* N5TaY4 (I4, no. 79), (101)-oriented surface, top layer Y, then N, Y, N and Ta: DFT (r2SCAN) workfunction 3.10 eV
* Ga5V6 (P63/mmc, no. 194), vanadium vacancy hopping, path: the easiest that leads in all three directions: r2SCAN on a learned potential's paths energy barrier for 3D migration 1.62 eV
* Cr2Zr (I41/amd, no. 141), (101)-oriented surface, top layer a half layer of Cr, then Zr: DFT (r2SCAN) local moment on the chromium atoms nearest the surface 3.52 Bohr magnetons
* Ca5Si2O8(CO3) (P21/c), (010) surface, ending in half a plane of Ca4O2 over CaO2, CaO4, O2C, SiO, Ca2Si2O2, SiO, O2C, CaO4, CaO2, Ca4O2 and CaO2, from the bulk band edges: hybrid DFT (HSE06) conduction band minimum below the vacuum level -0.56 eV
* Ba2CoF6 (I4/mmm, no. 139): r2SCAN+U nearest-neighbour bond length d(Co–F) 1.96 Å, nearest-neighbour bond length d(Ba–F) 2.60 Å
* stannite CZSiS, silicon-site vacancy, optimal growth conditions for forming the defect: r2SCAN with HSE06 band edges formation energy with the Fermi level at midgap 2.84 eV
* Ca3MgO4 (Cmmm, no. 65), interstitial calcium: r2SCAN with HSE06 band edges (remark: further charges may be stable) number of unpaired spins in charge state +2 0.00, number of unpaired spins in charge state +1 1, number of unpaired spins in charge state 0 0.00
* SrSiO3 (P-1), interstitial H: DD-RSH-CAM transition level (1+/1−) above Ev 6.04 eV, transition level (1+/1−) below Ec 2.52 eV
* aluminium nitride (AlN), nitrogen vacancy hopping, 3+ charge state: RPA+ on HSE06's orbitals (remark: not checked against measurements) barrier height for a single migration step of 3.11 Å (second-shortest distance) 3.05 eV
* sinoite (disilicon dinitride oxide), carbon substituting for nitrogen, optimal growth conditions for forming the defect: r2SCAN with HSE06 band edges formation energy with the Fermi level at midgap 1.38 eV
* Ba2GeLaSe5 (Cmc21, no. 36), (100)-oriented surface, top layer Ba2GeLaSe5, then Ba2GeLaSe5: r2SCAN+rVV10 specific surface energy 0.86 J/m^2
* TiCoNiIr (Pmmm), (111) surface, ending in TiCoNiIr over TiCoNiIr: DFT (r2SCAN) local moment on the cobalt atoms nearest the surface 1.83 Bohr magnetons, local moment on the titanium atoms nearest the surface 0.34 Bohr magnetons
* Bi3NbO7 (P-1, no. 2), (010)-oriented surface, top layer Bi, then Bi and O: DFT (r2SCAN) specific surface energy 0.60 J/m^2
* N2Se3Tb4 (C2/m, no. 12), neutral selenium-site vacancy, 2a position, fractional coordinates 0, 0, 0, selenium-rich environment: DFT (r2SCAN) E_f (unrelaxed) 4.82 eV, change in total magnetization ΔM (4f moments not counted) 0.0 Bohr magnetons
* h-boron nitride, complex of beryllium substituting for boron and a boron-site vacancy: hybrid DFT (HSE06) (remark: Be_B–v_B can rearrange into a lower defect; v_B can rearrange into a lower defect) pairing energy (Be_B^1- + V_B^0 → (Be_B-V_B)^1-, isolated defects minus complex) 1.19 eV, pairing energy (Be_B^1- + V_B^1- → (Be_B-V_B)^2-, isolated defects minus complex) -0.33 eV
* BaCuFO4P (P212121, no. 19), (001)-oriented surface, top layer BaO, then O, from the bulk band edges: hybrid DFT (HSE06) ionisation energy 6.08 eV